At the PBE+D3(BJ) level, a neutral W_i center in trigonal Mo3WS3Se5 in #156 (36 atoms per supercell, pure elements as reference) (remark: doubtful: the cells may differ in a second way, such as a distortion that only some of them made, so their differences needn't come from the stated change) shows an energy of formation of 4.11 eV.